DFT results

compound & case & theory & remark & WF shift vs. uncoated substrate [eV] \\
\hline
bare Cu(111) & ordered monolayer of the sulfonic acid C10H5F17O3S (R-SO3H → RSO3* + ½ H2, R = 1H,1H,2H,2H-perfluorodecyl), 3.04 molecules per nm², 1 per cell & BEEF-vdW on rev-vdW-DF2 geometries & this kind of calculation missed its lab check; such changes were mostly too negative & 0.16 \\
(110) face of bare tungsten & ordered monolayer of the phosphonic acid C4H11O3P (R-PO(OH)2 → RPO3* + H2, R = butyl), molecular coverage 3.54 nm⁻², 1 per periodic cell & BEEF-vdW on rev-vdW-DF2 geometries & this kind of calculation missed its lab check; such changes were mostly too negative & -1.43 \\